Crystal & Space group & Functional & Remark & Highest optical phonon frequency at Γ [cm⁻¹] \\
\hline
tetragonal TiBeCdSe$_{4}$ & I-4 & PET-MAD-S 1.6 (machine-learned potential) & without LO-TO splitting & 452 \\
Y3CuAg2Mg3 & P-62m & PET-MAD-S 1.6 (machine-learned potential) & without LO-TO splitting & 239 \\
tetragonal Cu$_{2}$LiSc$_{2}$ & I4/mmm & HSE06 & without LO-TO splitting & 356 \\
tetragonal Al$_{2}$CuRu & P4/mmm & r2SCAN & without LO-TO splitting & 421 \\